Simulation summary

| Crystal | Case | Method | Remark | Result |
|---|---|---|---|---|
| CuZn (110) coating on olivine-type beryllium aluminate (101) | - | r2SCAN+rVV10 | - | interfacial separation 1.62 Å |
| tetragonal zinc germanium phosphide (100)/tetragonal Ga2AsP (001) [zincblende (100)] interface, lattice match 4 | - | r2SCAN+rVV10 with dielectric-dependent hybrid r2SCAN band edges | not checked against measurements | band offset VBM(ZnGeP2) − VBM(Ga2AsP) -0.13 eV; band offset CBM(ZnGeP2) − CBM(Ga2AsP) -0.10 eV |
| Cu3Au (111) contact to monolayer hafnium disulfide | - | r2SCAN+rVV10 with HSE06 band edges | this method failed a lab check: a barrier's change between two contacts, against spectra | n-type Schottky barrier height 0.277 eV; p-type Schottky barrier height 1.777 eV |
| I41/amd YSi2(001) on F-43m InSb(110) | - | r2SCAN+rVV10 | this method failed a lab check: work of separation | work of separation 0.91 J m⁻² |
| triclinic In4Sn3O12 (01-1)/trigonal hafnium disulfide (0001) interface | - | r2SCAN+rVV10 with HSE06 band edges | - | band offset VBM(In4Sn3O12) − VBM(HfS2) -1.38 eV; band offset CBM(In4Sn3O12) − CBM(HfS2) -0.44 eV |
| bismuth indate/LaScxLu1−xO3 (x = 0.5) heterojunction grown on BiInO3(001) | - | a dielectric-dependent hybrid with spin–orbit coupling | this method failed a lab check: barrier for electrons | band offset CBM(LaSc0.5Lu0.5O3) − CBM(BiInO3) 2.281 eV |
| rhombohedral bismuth (01-12)/orthorhombic tin tungstate (110) | - | r2SCAN+rVV10 | this method failed a lab check: work of separation | work of separation 0.39 J m⁻² |
| indium (101) coating on boron nitride (110) (zinc blende type) | - | r2SCAN+rVV10 with HSE06 band edges | - | n-type Schottky barrier height 2.09 eV |
| Ga in place of In at the interface of TiN(001) on InP(001) | 0.72×10¹⁴ per cm² | DFT-r2SCAN | an idealized interface; this method failed its lab check on Si and Ge | segregation energy from bulk InP -0.21 eV |
| cubic barium telluride (100)/rhombohedral uranyl fluoride (0001) | - | r2SCAN+rVV10 | - | work of separation 0.39 J m⁻²; shortest nearest-neighbour distance across the interface 2.78 Å; interfacial dipole -2.10 eV |
| a-SiO2/largely crystalline HfO2 stack with a dipole layer of 75% Ti/25% Lu oxide | - | DFT-r2SCAN | a learned potential made the glass | threshold voltage shift -0.099 V; Δt (thickness added to the stack) 2.477 Å; per-cation energy referenced to the corresponding crystalline oxide 0.121 eV |
| C49 zirconium disilicide (010)/palmierite-type barium orthovanadate (01-12) | - | r2SCAN+rVV10 | this method failed a lab check: work of separation | work of separation 0.98 J m⁻² |